| compound | symmetry | case | measured | theory | remark | result |
|---|---|---|---|---|---|---|
| SrBeSbH | #156 | (11-20)-oriented surface, slab thickness = 4.2 Å | - | r²SCAN | - | ionization potential 4.4 eV |
| ordered MoS1.5Te0.5 | #12 | - | - | rVV10 | - | hole conductivity effective mass (directional harmonic mean) 1.003 m₀; modulus of rigidity (Hill average) 29.78 GPa; Young's modulus (Voigt–Reuss–Hill average) 74.56 GPa; Poisson's ratio from the Hill-averaged bulk and shear moduli 0.252 |
| UNi3Pt2 | #44 | - | - | HISS | - | calculated band gap Eg 0.0 eV |
| Li2IrBr2Cl4 | #2 | - | - | optPBE-vdW | - | calculated band gap Eg 0.0 eV |
| fcc copper | - | point defect Cd_Cu, on 1 of 27 sublattice sites | - | HSE06 | doubtful | density of states within about 0.4 eV of the Fermi energy 0.182 states/eV per atom |
| V3Mo2Sn | #65 | - | - | r²SCAN | - | theoretical density 8.459 g cm⁻³; nearest-neighbor distance averaged over all atoms 2.647 angstrom; unit cell dimension a 4.367 angstrom; unit-cell edge length b 12.95 angstrom; c-axis lattice parameter 3.216 angstrom; mean bond length at the Mo site for 8-fold coordination 2.680 angstrom |
| EuCdSn | #186 | (10-10)-oriented surface, slab thickness = 8.5 Å | - | GGA-PBEsol | doubtful | density of states within about 0.2 eV of the Fermi energy 1.677 states/eV per atom |
| sodium antimony disulfide | - | (001) film, approx. thickness 11 Å, Li instead of the outermost Na | - | GGA-PBEsol | - | nearest-neighbor distance averaged over all atoms 2.514 angstrom; height difference Δz between the highest and lowest atoms 8.618 angstrom; substituent–host NN distance in the slab 2.532 angstrom |
| Sr3Cu2Sn4 | #12 | - | - | r²SCAN | - | smallest interatomic separation 2.533 angstrom |
| LaRh4In6 | #121 | - | - | PET-MAD-S 1.6 (machine-learned potential) | - | K0 104 GPa |
| ordered Si0.5Ge0.25Sn0.25 | #25 | neutral point defect Sn_Si (site 2 of 4), 32-atom cell, chemical potentials of the pure elements | - | PET-MAD-S 1.6 (machine-learned potential) | - | formation enthalpy 0.2 eV |
| anti-ThCr2Si2-type La2BiO2 | - | point defect F_O, on 1 of 10 sublattice sites | - | r²SCAN | - | unit cell dimension a 4.091 angstrom; c-axis lattice parameter 13.99 angstrom; mean distance between the dopant and its 4 nearest neighbours 2.502 angstrom; relative variation of the volume per atom -1.047 % |
| chalcopyrite ZnSnAs2 | I-42d | Ga substituting for Sn, 1 in 8 | undoped ZnSnAs2 (chalcopyrite, I-42d): band gap 0.73 eV (300 K) | HSE06 | - | calculated maximum gap around the Fermi energy 0.765 eV; calculated gap between the highest occupied and lowest unoccupied levels 0.000 eV |
| Y3Ru2Zn | #123 | (101)-oriented surface, slab thickness = 12.9 Å | - | HSE06 | doubtful: it includes the strain energy of another functional's geometry | surface energy per unit area 1.6 J/m^2 |
| Mo2WPt6Cu3 | Cmmm | - | - | GGA-PBEsol | - | density of states within about 0.4 eV of the Fermi energy 0.541 states/eV per atom; modulus of rigidity (Hill average) 121.1 GPa; Young's modulus (Voigt–Reuss–Hill average) 313.8 GPa; highest phonon frequency at q = 0 for the cell used in the calculation 239.6 cm^-1; formation energy referenced to the P4/mmm phases of WPt2Cu and MoPt2Cu -1.717 meV per atom; Poisson's ratio from the Hill-averaged bulk and shear moduli 0.295 |
| Ti3Pd3Ge2Si | P-62m | - | - | HSEsol | - | density of states within about 0.2 eV of the Fermi energy 0.205 states/eV per atom |